Computed values

Crystal, Space group, System, Theory, Result
TcN, P63mc, NSP calculation, r2SCAN, bulk modulus 283 GPa
La2ReO6, P21/c, -, PBEsol, theoretical density 7.11 g/cm^3; N(EF) 0.47 per eV per atom
AgHgF4, I4/mcm, -, r2SCAN, maximum on-site magnetic moment 0.57 Bohr magnetons; magnetisation μ0M 0.00 T; energy change from FM to the most stable non-FM ordering -4 meV per magnetic atom
LiScTe2, R-3m, -, r2SCAN+rVV10, volume per atom 25.8 Å3/atom